Computed values

B-Ta2O5 (C2/c, no. 15), chromium in an interstitial position
functional: HSE06
remark: a lower state may be missing; this method missed its lab check on levels
zero-phonon line (ZPL) for electron capture at q = +4: 3.58 eV
relaxation energy E_rel (electron capture, initial charge +4): 1.23 eV
⟨ħω⟩ (e⁻ capture, initial q = +4): 79 meV
HR factor S, lower limit (e⁻ capture, charge state +4): 15.7
classical NMP barrier (e⁻ capture, initial charge state +4): 1.12 eV
emission peak energy for radiative electron capture in charge state +4: 2.35 eV

Ge–Si bond oxidation in GeHF2-SiH3 (SiGe cluster model) by aqueous H2O2, 3 additional explicit waters, etchant concentration 1 mol L⁻¹, via a stepwise oxidation mechanism, not the lowest route located
functional: r2SCAN-D4/SMD//B3LYP-D4
remark: this method missed its lab check; rough, as a constrained structure stands in for a saddle; ωB97M-V's barriers for Ge and SiGe are far above those from measured etch rates
ΔG‡(25 °C, largest rise from reactants or any earlier minimum): 60.3 kJ/mol

fluorine substituting for oxygen in amorphous InGaZnO4 with a low density of 4.75 g/cm³, EF = EC, with ½F2 and ½O2 as reference states
functional: HSE06 (relaxed in HSE06)
remark: a learned potential made the glass; not checked against measurements; some of its traps are shallow in r2SCAN, and may ionise in a larger cell
σ(E_f) over sites, q = -1: 0.53 eV

methylated amorphous SiO2 with 2.8 Si-CH3/nm² and 1.4 OH/nm² (model of SiOCH), reaction HCOOH → CH2O2(CH3)* (in which the surface's Si-C bond parts, with what it took from the surface in brackets), A = 1.45 nm² per cell
functional: r2SCAN+rVV10
remark: one patch of a glass that a learned potential made; the slab may have a lower form
dTS(O–Si) of the bond formed in the reaction: 1.80 Å
C-C separation at the saddle point (bond formed in the reaction): 1.97 Å
dTS(Si–C) of the bond cleaved in the reaction: 2.06 Å
lower bound on the magnitude of the imaginary vibrational frequency at the transition state: 561 cm-1

gaseous TaCl4(NEtMe), name: tetrachloro(ethylmethylamido)tantalum
functional: ωB97M-V//ωB97X-D3(BJ)
remark: the ion is at best metastable
energy of the optimised cation relative to the vertically ionised molecule: -1.24 eV

rhombohedral YOF (R-3m), P on O's site
functional: HSE06
nearest-neighbour P–Y distance, charge state -1: 2.49 Å
distance of the P atom from the lattice site, charge -1: 0.38 Å

AlN(10-10) surface passivated with one fluorine atom on every top-layer aluminum and one hydrogen atom on every top-layer nitrogen, etch step *NH + HBr(g) → Br (on 1 Al) + *NH-H (HBr splitting its H-Br bond), simulation cell of 0.93 nm²
functional: transition-state theory on RPBE//r2SCAN+rVV10
remark: not checked against measurements
log10 of the forward rate per vacant site (s⁻¹) from the gas at a reactant partial pressure of 1 Torr and 25 °C: -41.7
log10 of the forward rate per vacant site (s⁻¹) from the gas at a reactant partial pressure of 1 Torr and 250 °C: -22.9
log10 of the forward rate per vacant site (s⁻¹) from the gas at a reactant partial pressure of 1 Torr and 600 °C: -12.8

gas-phase dissociative electron attachment e⁻ + SiH(NMe2)2 → Si(NMe2)2 + H⁻
functional: B2GP-PLYP-D3(BJ)//ωB97X-D3(BJ)
remark: not checked against measurements
thermodynamic threshold energy at 0 K: 1.32 eV

a shorted capacitor of tetragonal (P4mm) BaTiO3 (001) between Al(001) electrodes, 17 cation planes thick, ending in TiO2, fcc Al strained to fit the film, abrupt single-domain model, planes counted from the interface that the polarization points away from
functional: r2SCAN+rVV10
remark: not checked against measurements
mean Bader charge per cation in cation plane 7: 2.28 e
mean Bader charge per cation in cation plane 8: 1.56 e
mean Bader charge per cation in cation plane 9: 2.28 e
mean Bader charge per cation in cation plane 10: 1.56 e
mean Bader charge per cation in cation plane 11: 2.28 e
mean Bader charge per cation in cation plane 12: 1.56 e

unsupported (101) nanosheet comprising 8 cationic layers of orthorhombic Pca21-Hf0.5Zr0.5O2, polar axis c, Hf and Zr in alternate planes, with 1 × (O replaced by N on the positive face and H⁺ added on the negative face) per 37 Å² cell
functional: r2SCAN+rVV10
remark: not checked against measurements
cation Bader charge averaged over cation layer 1 (layer 1 at the positive polar face): 2.53 e
cation Bader charge averaged over cation layer 2 (layer 1 at the positive polar face): 2.60 e
cation Bader charge averaged over cation layer 3 (layer 1 at the positive polar face): 2.66 e
cation Bader charge averaged over cation layer 4 (layer 1 at the positive polar face): 2.67 e
cation Bader charge averaged over cation layer 5 (layer 1 at the positive polar face): 2.67 e
cation Bader charge averaged over cation layer 6 (layer 1 at the positive polar face): 2.67 e

process PH(CF3)(g) + e⁻ → P(CF3)⁺(g, rearranged) + H(g) + 2e⁻
functional: r2SCAN-D4//ωB97X-D3(BJ)
remark: not checked against measurements
thermodynamic threshold energy at 0 K: 11.35 eV

α-Al2O3 (R-3c, no. 167), vacant aluminum site complexed with a germanium-for-aluminum substitution, charge 0, spin 1, about C1 symmetry, nucleus: Al with 6 O at 1.82 to 2.00 Å, 1.93 Å from the atom with the most spin
functional: r2SCAN on HSE06 geometries
remark: the ground state is unsure; the isotropic part lacks core polarization
²⁷Al isotropic hyperfine coupling constant: -10.4 MHz
b(²⁷Al) = (A∥ − A_iso)/2: 0.51 MHz